Computed values

Q: What does a learned potential, quasi-harmonic to first order, on a structure that the potential relaxed and DFT didn't give for HfWCo [Imma]?
A: The linear thermal expansion coefficient α_c at room temperature calculated with a machine learning interatomic potential is 5.8 ×10⁻⁶ K⁻¹.

Task: estimate the a learned potential, quasi-harmonic to first order, on a structure that the potential relaxed and DFT didn't result for ScBO3 [R-3c].
Answer: linear thermal expansion coefficient α_c at room temperature calculated with a machine learning interatomic potential 10.8 ×10⁻⁶ K⁻¹
In experiments on ScBO3 (calcite type, R-3c), the linear thermal expansion coefficient is 9.72 10⁻⁶/K (along c, 298 K).

Q: What does a learned potential, quasi-harmonic to first order, on a structure that the potential relaxed and DFT didn't give for LiTi2N3 [Immm]?
A: The linear thermal expansion coefficient α_c at room temperature calculated with a machine learning interatomic potential is 14.0 ×10⁻⁶ K⁻¹.

Q: What does a learned potential, quasi-harmonic to first order, on a structure that the potential relaxed and DFT didn't give for MgMnNi4Ge2 [Fd-3m]?
A: The linear thermal expansion coefficient α_c at room temperature calculated with a machine learning interatomic potential is 17.7 ×10⁻⁶ K⁻¹.

Task: estimate the a learned potential, quasi-harmonic to first order, on a structure that the potential relaxed and DFT didn't result for OsSi2 [Cmce].
Answer: linear thermal expansion coefficient α_c at room temperature calculated with a machine learning interatomic potential 5.6 ×10⁻⁶ K⁻¹

Task: estimate the a learned potential, quasi-harmonic to first order, on a structure that the potential relaxed and DFT didn't result for Zr6PdAs2 [P-62m].
Answer: linear thermal expansion coefficient α_c at room temperature calculated with a machine learning interatomic potential 13.3 ×10⁻⁶ K⁻¹

Task: estimate the a learned potential, quasi-harmonic to first order, on a structure that the potential relaxed and DFT didn't result for Ti4Fe3Ga [Im-3m].
Answer: linear thermal expansion coefficient α_c at room temperature calculated with a machine learning interatomic potential 10.0 ×10⁻⁶ K⁻¹

Q: What does a learned potential, quasi-harmonic to first order, on a structure that the potential relaxed and DFT didn't give for Sc6Fe15Ga8 [Fm-3m]?
A: The linear thermal expansion coefficient α_c at room temperature calculated with a machine learning interatomic potential is 16.0 ×10⁻⁶ K⁻¹.

Q: What does a learned potential, quasi-harmonic to first order, on a structure that the potential relaxed and DFT didn't give for Ti3Co2Zn [Fd-3m]?
A: The linear thermal expansion coefficient α_c at room temperature calculated with a machine learning interatomic potential is 10.2 ×10⁻⁶ K⁻¹.

Task: estimate the a learned potential, quasi-harmonic to first order, on a structure that the potential relaxed and DFT didn't result for HfZr2N4 [Fd-3m].
Answer: linear thermal expansion coefficient α_c at room temperature calculated with a machine learning interatomic potential 5.0 ×10⁻⁶ K⁻¹

Q: What does a learned potential, quasi-harmonic to first order, on a structure that the potential relaxed and DFT didn't give for TiNi [Fd-3m]?
A: The linear thermal expansion coefficient α_c at room temperature calculated with a machine learning interatomic potential is 9.7 ×10⁻⁶ K⁻¹.
Experimentally, TiNi (austenite, Pm-3m) has a linear thermal expansion coefficient of 11 10⁻⁶/K.

Task: estimate the a learned potential, quasi-harmonic to first order, on a structure that the potential relaxed and DFT didn't result for MgAl38SiSb40 [P-42m].
Answer: linear thermal expansion coefficient α_c at room temperature calculated with a machine learning interatomic potential 3.4 ×10⁻⁶ K⁻¹

Q: What does a learned potential, quasi-harmonic to first order, on a structure that the potential relaxed and DFT didn't give for Ir2Si3Te3 [R-3]?
A: The linear thermal expansion coefficient α_c at room temperature calculated with a machine learning interatomic potential is 6.6 ×10⁻⁶ K⁻¹.

Task: estimate the a learned potential, quasi-harmonic to first order, on a structure that the potential relaxed and DFT didn't result for Co2FeGe [Fm-3m].
Answer: linear thermal expansion coefficient α_c at room temperature calculated with a machine learning interatomic potential 9.6 ×10⁻⁶ K⁻¹

Q: What does a learned potential, quasi-harmonic to first order, on a structure that the potential relaxed and DFT didn't give for Y2WN4 [Pnma]?
A: The linear thermal expansion coefficient α_c at room temperature calculated with a machine learning interatomic potential is 6.3 ×10⁻⁶ K⁻¹.

Task: estimate the a learned potential, quasi-harmonic to first order, on a structure that the potential relaxed and DFT didn't result for CaTa4O11 [P6_322].
Answer: linear thermal expansion coefficient α_c at room temperature calculated with a machine learning interatomic potential -2.5 ×10⁻⁶ K⁻¹